First-principles data

When Ca_i× in barium calcium telluride (Ba3CaTe4) (Cmmm) (32-atom supercell, elemental reference states) is calculated with SevenNet-l3i5 (machine-learned potential), the formation enthalpy is 0.12 eV.
We ran HSE06 on V_Sr× (site 2 of 2) in strontium iron tin oxide (Sr3Fe2SnO9) (P-3) (45-site supercell) and found that its electronic DOS in a window of about ±0.4 eV centered on the Fermi energy is 0.114 states/eV per atom, its spin polarisation near the Fermi level is 71.01 %, its net spin magnetization integrated over the cell is 22 Bohr magnetons and its max. atomic spin moment ms is 3.815 Bohr magnetons.
When intermetallic MgAgBi (P4/nmm) is calculated with r2SCAN+D3(BJ), the atomic volume is 23.0 A^3/atom.
When a neutral Sn-on-Ge antisite in Sn2GeSi5 (Cmm2) (32-atom cell, from the pure elements) is calculated with r2SCAN, the formation enthalpy is 0.38 eV.
We ran LDA on wolframite-type GaTaO4 (P2/c) and found that its effective mass of electrons is 0.91 m0.
We ran r2SCAN on S_i× in magnesium lead sulfide (Mg2Pb5S7) (C2/m) (42-site supercell) and found that its greatest distance moved by any host atom is 1.007 Å.
We ran HSE06 on the (111) facet of cobalt nitride (Co8N) (Fm-3m) (slab thickness = 16.4 Å) (remark: doubtful: the cells may be in different spin or electronic states, so their differences needn't come from the stated change) and found that its total magnetic moment per atom is 1.63 μ_B/atom.
We ran PBEsol on BaSr3Se3Te (Pmmm) and found that its Hill shear modulus is 25.10 GPa, its Hill-averaged Young's modulus is 62.61 GPa, its mixing energy relative to Ba4Se3Te and Sr4Se3Te in the Pmmm structure is 5.720 meV atom⁻¹, its polycrystalline Poisson's ratio ν (Hill average) is 0.247, its longitudinal wave velocity of the polycrystalline aggregate is 3.924 km/s and its shear sound speed (polycrystalline) is 2.274 km/s.
We ran r2SCAN on the YPo(10-10) surface (Fm-3m) (slab thickness = 7.6 Å) and found that its surface energy per unit area is 0.61 J/m².
When v_Zr× (site 1 of 4) in Zr4VCN4 (P1) (30-site supercell) is calculated with r2SCAN, the average outward relaxation of the first-neighbor shell around the defect is 0.115 Å and the greatest distance moved by any host atom is 0.130 Å.
We ran r2SCAN on V_Sr× in intermetallic Sr8Rh5 (Pm-3m) (26-site supercell) and found that its electronic DOS in a window of about ±0.4 eV centered on the Fermi energy is 0.587 states/eV per atom.
When the intermetallic Au4Cu4In(100) surface (I4/m) (slab thickness = 12.1 Å) is calculated with PBEsol (remark: doubtful), the electronic DOS in a window of about ±0.2 eV centered on the Fermi energy is 0.361 states/eV per atom.
When the (100) facet of zirconium cobalt silicide (ZrCoSi) (Pnma) (slab thickness = 6.4 Å) is calculated with vdW-DF-cx, the electronic DOS in a window of about ±0.2 eV centered on the Fermi energy is 0.808 states/eV per atom.
When Mg4AgAu5InHg (P2/m) is calculated with PBEsol, the electronic DOS in a window of about ±0.4 eV centered on the Fermi energy is 0.251 states/eV per atom, the highest zone-center phonon frequency of the computed cell is 258.6 cm^-1 and the mixing energy relative to Mg4Ag6InHg and Mg4Au6InHg in the P2/m structure is -12.94 meV atom⁻¹.
We ran PBEsol on Ga_Sb× (site 2 of 7) in gallium aluminum antimonide (GaAl6Sb7) (R3m) (42-site supercell) and found that its computed energy of the lowest unoccupied state relative to the highest occupied state is 0.000 eV.
We ran PBEsol on the (100) surface of Co2AgCu (I4/mmm) (5.3 Å film) (remark: doubtful) and found that its electronic DOS in a window of about ±0.2 eV centered on the Fermi energy is 1.368 states/eV per atom and its spin polarisation near the Fermi level is -76.56 %.
We ran r2SCAN on the intermetallic Ti2PtAgAl2(11-20) surface (P-6m2) (slab thickness = 8.8 Å) and found that its nearest-neighbor distance averaged over all atoms is 2.608 Å, its film thickness t from the outermost nuclear positions is 7.051 Å and its min. internuclear distance is 2.488 Å.
When La_Sc× in intermetallic LaSc2Zn (P4/mmm) (32-site supercell) is calculated with r2SCAN, the average outward relaxation of the first-neighbor shell around the defect is 0.055 Å and the greatest distance moved by any host atom is 0.169 Å.
We ran PBEsol on Mo_P in low-temperature monoclinic BiPO4 (sublattice concentration 1/4) and found that its net spin magnetization integrated over the cell is 1 Bohr magnetons.
When As substituting for Te (site 1 of 2) in Al2Te2BrI (Cm) (1 in 12) is calculated with HSE06+D3(BJ) (remark: doubtful: it includes the strain energy of another functional's geometry), the energy of substitution is 1.92 eV.
When V6TeSe (Pm-3) is calculated with r2SCAN, the electronic DOS in a window of about ±0.4 eV centered on the Fermi energy is 0.607 states/eV per atom, the Hill shear modulus is 107.2 GPa, the Hill-averaged Young's modulus is 270.4 GPa, the mixing energy relative to V3Te and V3Se in the Pm-3n structure is 25.13 meV atom⁻¹, the polycrystalline Poisson's ratio ν (Hill average) is 0.262 and the longitudinal wave velocity of the polycrystalline aggregate is 6.569 km/s.
When the Ti2VSi2Ge(100) surface (Cmmm) (slab thickness = 10.6 Å) is calculated with LDA, the electronic DOS in a window of about ±0.2 eV centered on the Fermi energy is 0.692 states/eV per atom.
When As_P× in B2PAs (Cm) (in-plane biaxial strain of +1.2%, (10-10) orientation (pseudocubic {211}), 36-atom simulation cell, elemental phases as reference) is calculated with vdW-DF3-opt2 (remark: doubtful: it includes the strain energy of another functional's geometry), the formation enthalpy is 0.72 eV.
We ran HISS on the (100) surface of Fe3Pt (I4/mmm) (3.7 Å film) (remark: doubtful: the run may have ended in a false, metastable or unconverged electronic or spin state) and found that its work function φ is 4.53 eV.